Crystal	Symmetry	Method	Calculated smallest direct gap [eV]
antifluorite Rb2S	Fm-3m	BLYP	2.12